Simulation summary

PBEsol on r²SCAN geometries predicts that one impact of a neutral 75 eV Ar atom on fluorinated (-111)-oriented surface of monoclinic-phase HfO2 with fluorine at 18.3 atoms per square nanometre (impinging normally, impact parameters 1.14 Å (F, 1.0 Å above the top) and 1.30 Å (Hf, 0.5 Å below the top), slab 0 K) (remark: not checked against measurements; a longer run might end differently; one trajectory, not a mean) has a lasting energy change of the relaxed slab holding the Ar and whatever left it, at rest, relative to the untouched slab and the free projectile of 2.58 eV.